Calculated properties

A thin film exposing the (100) face of Ba2As (around 10 angstroms thick, outermost barium swapped out for lanthanum) was studied in r2SCAN, where its workfunction equals 2.16 eV.
A Vac_Ga[0] center (next to 3 Ru and 6 Sc) in hexagonal ScRuGa (P-62m) (periodic cell with 27 atoms) was studied in AM05, where its DOS within ~0.4 eV of E_F equals 0.571 states/eV per atom.
A neutral Au vacancy in BaCaAu2Sb2 (P-3m1) (24-atom cell) was studied in r2SCAN+D3(BJ), where its theoretical electronic gap between occupied and empty levels equals 0.000 eV.
Within HSE06, Sn substituting for Pt in PtS (P42/mmc) (1 in 16) (remark: doubtful: it includes the strain energy of another functional's geometry) is found to have a substitution energy E_sub of 1.35 eV.
A Vac_Au[0] center in rhombohedral La2Rh3Au (R-3m) (24-atom supercell, elemental reference states) was studied in MACE-MPA-0 (machine-learned potential), where its formation energy E_f equals 2.18 eV.
Within HSE06, a Mn_V center (site 2 of 3) in orthorhombic V5Cr (Cmmm) (Mn doping level: 5%) is found to have a DOS within ~0.4 eV of E_F of 0.769 states/eV per atom.
Ru substituting for Co in Co2FeAl (Fm-3m) (12.5% Ru) was studied in r2SCAN, where its DOS within ~0.4 eV of E_F equals 0.402 states/eV per atom, its DOS spin polarization near E_F equals -5.30 %, its total magnetic moment per cell equals 19.26 μB and its highest spin moment of any atom equals 2.981 μB.
The (10-10) face of trigonal NbV5 (P-3m1) (d_slab = 11.1 Å) was studied in PBEsol, where its theoretical bandgap energy equals 0.00 eV.